Computed values

1. TaSbO5 (No. 38): DFT-PBEsol total-energy difference E − E(ordered Pmma) -4.204 meV per atom